With r²SCAN+rVV10, we obtain for a gain peak (mostly the O-H stretch of hydrogen-bonded OH bonded to Si; the lower in wavenumber of 2 such) in the infrared difference spectrum (after less before, reacting groups only, field normal to the surface, 20 cm-1 line width) of the step O-H* + Mo(NtBu)2(NMe2)2 → O-Mo(NtBu)2(NMe2)* + HNMe2 on α-cristobalite SiO$_2$(101) with a single-silanol density of 4.9 nm⁻² (simulation cell of 1.6 nm²) (remark: not checked against measurements; the product may have lower forms) a per-cell gain in infrared absorption intensity, given as that of one equally tall line of 400 km/mol.

With r²SCAN+rVV10, we obtain for a gain peak (mostly the Ge-H stretch of GeH bonded to Ge and two Si) in the infrared difference spectrum (after less before, reacting groups only, field normal to the surface, 20 cm-1 line width) of the step SbH3(g) → SbH2* + H* (at the two atoms of one dimer (bare Ge and bare Ge)) on otherwise H-covered Si(001)-2×1 (2.4 nm² cell) (remark: not checked against measurements; this method's intensities are noisy on Si and Ge, and weak ones by twofold or more; the product may have lower forms) a per-cell gain in infrared absorption intensity, given as that of one equally tall line of 21 km/mol.